bare Ru(0001) slab, reaction C4H9S* → C4H8 + SH* at a full inhibitor layer of butanethiol (bound by BuSH → C4H9S* + ½ H2; 5.7 per nm²), in-plane cell area 1.57 nm² by transition-state theory on r2SCAN+rVV10 (remark: this method missed its lab check on layers' densities and losses; a lower path may exist; with estimated vibrations) → Arrhenius activation energy of the forward reaction at 250 °C 1.66 eV, log10(A/s⁻¹) for the forward reaction at 250 °C 13.1, log10(k$_{f}$/s⁻¹) at 250 °C -2.9
bare W(110) slab, reaction PC4H11O3* → PC4H10O2* + HO* at a full inhibitor layer of butylphosphonic acid (bound by BuPO3H2 → PC4H10O3* + ½ H2; 5.4 per nm²), in-plane cell area 1.48 nm² by transition-state theory on optB88-vdW//r2SCAN+rVV10 (remark: r2SCAN+rVV10 missed its lab check on layers' densities and losses; an unconfirmed saddle; other bonds change too; the initial surface has a lower form; with estimated vibrations) → Arrhenius activation energy of the forward reaction at 250 °C 0.67 eV, log10(k$_{f}$/s⁻¹) at 250 °C 7.3, log₁₀ of the forward reaction rate per surface site (s⁻¹) at 250 °C, back reaction ignored 7.3
amorphous Si$_{3}$N$_{4}$ surface with 4.3 NH$_{2}$ nm⁻² and 4.3 NH nm⁻², reaction C3H4F3S* → C3H3F3 + S* + H* at a full inhibitor layer of CF3C2H4SH (bound by CF3C2H4SH + NH2* → C3H4SF3* + NH3; 3.4 per nm²), in-plane cell area 1.16 nm² by transition-state theory on rev-vdW-DF2//r2SCAN+rVV10 (remark: r2SCAN+rVV10 missed its lab check on layers' densities and losses; its edge-sharing tetrahedra may be unusually reactive; one patch of a glass that a learned potential made; the slab has a lower form) → Arrhenius activation energy of the forward reaction at 250 °C 1.74 eV, log10(k$_{f}$/s⁻¹) at 250 °C -3.8, log10 of the reverse rate constant in s⁻¹ at 250 °C 4.2
a-HfO$_{2}$ with a surface OH coverage of 6.7 per nm², reaction C3H9OSi* + H* → C3H10OSi at a full inhibitor layer of hexamethyldisilazane (bound by SiMe3(NHSiMe3) + H* → SiC3H9* + SiC3H11N; 2.5 per nm²), in-plane cell area 1.19 nm² by transition-state theory on rev-vdW-DF2//r2SCAN+rVV10 (remark: r2SCAN+rVV10 missed its lab check on layers' densities and losses; one patch of a glass that a learned potential made) → Arrhenius activation energy of the forward reaction at 250 °C 0.64 eV, log10(k$_{f}$/s⁻¹) at 250 °C 6.3, Arrhenius activation energy for product desorption into the gas phase at 250 °C 1.22 eV, log10 k$_{des}$ (k$_{des}$ in s⁻¹) for the gaseous product at 250 °C 6.7